DFT results

At the RPBE level, Pd2GaTe(110) surface (space group Pmc2_1, orthorhombic) shows an adsorption energy of intact O2 (RPBE) of -0.20 eV.